| crystal | symmetry | case | method | remark | result |
|---|---|---|---|---|---|
| gaseous TeHPh | - | name: hydrido(phenyl)tellurium | binary-encounter-Bethe (BEB) theory on Hartree-Fock orbitals with an ωB97M-V threshold | not checked against measurements | total electron ionization (EI) cross-section maximum 18.0 Å²; electron energy at the peak of the ionisation cross section 66 eV |
| isolated MgO(100) slab of 8 cation planes built from the B1 (Fm-3m) phase | - | 2×2 slab model with a 35 Å² cross section, 2 HF added to each of its two faces | PBEsol on r²SCAN+rVV10 geometries | not checked against measurements; sensitive to the arrangement of H | absolute vacuum-level difference between the two surfaces 0.00 eV |
| diamond cubic silicon | - | O–Pt complex (O_{i}–Pt_{Si}), charge +1, spin 1/2, about Cs symmetry, nucleus: Pt with 4 Si at 2.33 to 2.37 Å, part of the defect and with the most spin | HSE06 | transition-metal guests' couplings missed their lab check; probably depends on the cell's size; much of the isotropic part may be the PAW potential's error; the orbital term is left out, and may be large | average of the three principal values of the ¹⁹⁵Pt hyperfine tensor -357 MHz |
| MgCp2 adsorbed on bare rutile SnO2(110) | - | coverage 0.78 × 10¹⁴ cm⁻², molecular state | ωB97M-V//r²SCAN+rVV10 | not checked against measurements; partly dissociated, with a bond stretched by over 18%; depends on the slab's thickness | adsorption energy (negative if bound) -3.44 eV |
| substitutional I at the Ni site 3.8 Å below the Si-terminated NiSi2(111) surface | - | iodine relaxes away from the ideal site | rev-vdW-DF2 | this method missed its lab check on pure metals; a host atom moved far off its site; metastable, as a structure with a displaced host atom lies lower | formation energy of substitutional I on the Ni site, with μ_I from gas-phase HI − ½ H2 and μ_Ni from ferromagnetic bulk Ni 6.11 eV |
| CH2C(C)CH2* dissociation to CH2CC* + CH2* on RuAl(100)-Al | - | - | r²SCAN+rVV10//rev-vdW-DF2 | the same calculation in rev-vdW-DF2 missed its lab check | ETS − EIS, with the adsorbed reactant as initial state 2.34 eV |
| gas-phase reaction HfCp2Cl2 + Si(OH)(NH2)3 → Hf(OSi(NH2)3)CpCl2 + CpH | - | second reactant: a molecular model of a silanol on nitride; surface modeled: silicon nitride | transition-state theory with Eckart tunneling on r²SCAN-D4//ωB97X-D3(BJ) | not checked against measurements; another of the model's groups binds in the highest saddle, which may lie too low | log10 of the bimolecular rate constant in cm³/(molecule·s) at 100 °C (high-pressure limit) -19.8; log10 of the bimolecular rate constant in cm³/(molecule·s) at 200 °C (high-pressure limit) -19.3; log10 of the bimolecular rate constant in cm³/(molecule·s) at 300 °C (high-pressure limit) -18.9; log10 of the bimolecular rate constant in cm³/(molecule·s) at 400 °C (high-pressure limit) -18.7 |
| SiCl4 on fluorinated β-Ga2O3(010) (2.9 terminal F and 8.7 bridging F per nm²) | - | coverage 0.73 × 10¹⁴ cm⁻², molecular state | r²SCAN+rVV10 | the surface is metastable, as it has a lower form; at best metastable, as a reacted form is lower in r2SCAN+rVV10 | net Bader charge of the adsorbate 0.25 e; E_vac(after adsorption) − E_vac(before adsorption) -0.21 eV |
| fluorinated monoclinic HfO2(001), with 7.6 bridging F per nm² | - | surface O atom (bonded to 3 Hf; 1.7 Å below the surface's top heavy atom; one of 4 alike) | r²SCAN on r²SCAN+rVV10 geometries | one of several forms of this termination; the surface is metastable, as it has a lower form | Bader charge on O in the ground state -1.31 e; O Bader charge (core-hole state, incl. hole charge) -0.79 e |
| the gas-phase dissociative ionization e⁻ + TiF(NH2) → Ti(NH2) + F⁺ + 2 e⁻ | - | - | B2GP-PLYP-D3(BJ)//ωB97X-D3(BJ) | not checked against measurements | thermochemical reaction threshold ΔE(0 K) 23.89 eV |
| AlN etching in water (cluster Al(OH)2(H2O)-NHAl(OH)2(H2O), Al-N bond broken by 2 HF) | - | via initial addition of the incoming ligand to the metal, 1 M etchant as a preformed complex, 3 added explicit waters | LC-ωPBE-D3(BJ)/SMD//B3LYP-D4 | this method missed its lab check; rough, as its top isn't a saddle; the metal has fewer neighbors than in many solids, so may react far more easily than its film; the metal may hold too few waters; ωB97M-V's barriers on metals are below measured ones; forms with a further bridge, which can be much lower, were left out | activation free energy at 25 °C (largest rise from the reactants or any earlier minimum) 59.3 kJ/mol; log10 of the per-bond transition state theory rate in s⁻¹ at 25 °C with 1 M preformed etchant complex 2.4 |
| disilicon dinitride oxide | Cmc21 | substitutional Zn on the Si site (Zn_{Si}), net spin moment: 3 μB for charge +1, 2 μB for charge 0, metastable defect configuration for charge 0 | HISS | the spin is unsure | total mass-weighted distortion ΔQ (+1/0) 1.31 amu^½ Å; largest single-atom relaxation between charge states +1 and 0 0.12 angstrom |
| fluorine-terminated bixbyite-type In2O3(111) with a F surface density of 3.4 nm⁻² | - | reaction In* + 3 F* + 2 NH3(g) → In vacancy + InF3(NH3)2(g) at a top In atom (originally bonded to 3 O and 3 F), 1.78 nm² surface cell | rev-vdW-DF2//r²SCAN+rVV10 | not checked against measurements | overall reaction energy per atom removed 3.09 eV |
| Si32C16O48H32 model of organosilicate glass (SiCOH) in which one bridge in four is CH2 | - | reaction Si-C + NH3 → Si-NH2 + H-C of one molecule with one Si-C bond, at the TS, single site selected for low ETS, initial d(Si–C) = 1.88 Å, attacked Si bonded to 1 O + 3 C, leaving C to 2 H + 2 Si at θ = 103°, 112°, 120° from this bond | r²SCAN+rVV10 | the glass is a bond-switching model | partial charge of the attacked silicon from Bader analysis 2.96 e; QTAIM charge of the leaving C atom -1.21 e; net atomic charge of the molecule's N from Bader analysis -1.51 e; Bader charge on the transferred H atom 0.53 e |
| 3C-SiC | F-43m | Fe on Si's site, charge -1, 5 unpaired electrons | r²SCAN | - | direction-independent on-site spring constant k of iron 17.5 eV/Å² |
| single O atom adsorbed on a suspended 2H-MoSe2 monolayer | - | - | HSE06 | the same atoms are lower as another defect; such sites, shapes and spins missed their lab check | vertical distance of O above the outermost atomic plane, charge -1 1.47 angstrom; atomic charge of O by Bader partitioning, total charge -1 -1.02 e |